Simulation summary

r²SCAN gives Al at the Σ7(111) twist GB in fcc Cu (solute on the most highly compressed Cu site, 1.16 nm² of boundary per solute atom) (remark: this method missed its lab check) a segregation energy from a substitutional site in bulk Cu (negative if bound) of 0.01 eV.